We ran r²SCAN+SOC on the GaB₂P₃(100) surface [Imm2] (8.4 Å film) and found that its calculated lowest direct bandgap is 0.995 eV.
We ran LDA on B2 NiAl and found that its DOS within ~0.4 eV of EF is 0.422 states/eV per atom.
We ran PBEsol on the beta-MoNi₄(100) surface (5.7 Å film) and found that its E_surf is 3.25 J/m^2.
We ran HSE06 on the (100) surface of Hf5RhSb2 [I4/mcm] (10.9 Å film) (remark: doubtful: it includes the strain energy of another functional's geometry) and found that its E_surf is 1.34 J/m^2.
When the NaHF₂(001) surface [Pnnm] (5.2 Å film) is calculated with GW (G0W0 from r²SCAN) (remark: doubtful), the calculated lowest direct bandgap is 11.64 eV.
We ran PBEsol on the HfTaSi(001) surface [I4/mmm] (21.7 Å film) and found that its E_surf is 2.17 J/m^2.
When the (100) surface of ZrTiAs [I4/mmm] (3.7 Å film) is calculated with HSE06, the workfunction is 3.63 eV.
We ran HSEsol on BaMg₅Al₂ [Immm] and found that its DOS within ~0.4 eV of EF is 0.359 states/eV per atom.
We ran PBEsol+DMFT on antimony on the molybdenum site (next to 4 S and 2 Se) in MoVS₃Se [P1] (1 in 4) and found that its largest persistent d-electron local moment in the paramagnet is 0.364 μ_B and its maximum instantaneous local moment of a d shell is 1.839 μ_B.
When the CdSbO₂Cl(010) surface [P2₁/m] (12.0 Å film) is calculated with HSE06, the calculated band gap is 3.50 eV.
When lead on the tungsten site in WB [C2/c] (1 in 14) is calculated with LDA (remark: doubtful: it includes the strain energy of another functional's geometry), the substitutional energy is 7.26 eV.
When undoped Cu2CdSnSe4 (I-42m) is measured, the band gap is 0.9 eV. When ruthenium on the copper site in stannite Cu₂CdSnSe₄ (1 in 8) is calculated with HSE06 (remark: doubtful: a hybrid seldom loses a moment, so this one has probably kept a false state from its start), the calculated largest eigenvalue gap in the neighborhood of the Fermi level is 0.456 eV, the calculated HOMO-LUMO gap is 0.000 eV, the net spin magnetisation per cell is 0.000 μ_B and the highest spin moment of any atom is 0.000 μ_B.
We ran mBEEF on the TaRu₃Al₂(110) surface [P4/mmm] (6.5 Å film) (remark: doubtful: it includes the strain energy of another functional's geometry) and found that its E_surf is 2.67 J/m^2.
We ran SevenNet-0 (machine-learned potential) on tetragonal YNbO₄ [I4₁/a] and found that its E_f is -3.13 eV atom⁻¹.
We ran PBEsol on the MgPbSe₂(100) surface [C2/m] (16.2 Å film) and found that its E_surf is 0.65 J/m^2.
When CoPtCu2 [P4mm] is calculated with MACE-MPA-0 (machine-learned potential), the bulk modulus B0 is 164 GPa.
When a neutral He interstitial in KLiHgF6 [P312] (27-atom cell) is calculated with HSEsol (remark: doubtful: the average over energy may be far from the value at the Fermi level itself, and can even change the other way), the DOS within ~0.4 eV of EF is 0.548 states/eV per atom.
We ran r²SCAN+SOC on ruthenium on the iridium site (12-fold site) in Ir₃Ge [I4/mcm] (4.17% Ru) and found that its DOS within ~0.4 eV of EF is 0.624 states/eV per atom.
When a neutral Y-on-Pt antisite in Y2Pt2Bi [P4/mbm] (30-atom cell) is calculated with HSE06 (remark: doubtful), the DOS within ~0.4 eV of EF is 0.378 states/eV per atom.
We ran r²SCAN+SOC on Ta₈GeS₁₅ [R3m] and found that its DOS within ~0.4 eV of EF is 0.472 states/eV per atom.
When the CaIrPtSi₂(100) surface [P4/nmm] (6.1 Å film) is calculated with HSE06 (remark: doubtful: it includes the strain energy of another functional's geometry), the E_surf is 1.60 J/m^2.
When Fe₃Sn [P6₃/mmc] is calculated with MACE-MPA-0 (machine-learned potential), the E_f is 0.07 eV atom⁻¹.
We ran r2SCAN on a neutral O interstitial in La4RhPd [P4/mcc] (24-atom cell) (remark: doubtful: the average over energy may be far from the value at the Fermi level itself, and can even change the other way) and found that its DOS within ~0.4 eV of EF is 1.025 states/eV per atom.
We ran PBEsol on the (110) surface of V3Al [Fm-3m] (6.4 Å film) and found that its DOS within ~0.2 eV of EF is 1.193 states/eV per atom.